Task: estimate the DFT (r2SCAN) result for Ag2Au3In in Pmmn.
Answer: DOS at EF 0.28 per eV per atom